Formula  System  Method  Surface energy σ [J m-2]
chalcopyrite AgGaS2  (102)-oriented surface  r²SCAN+rVV10  0.6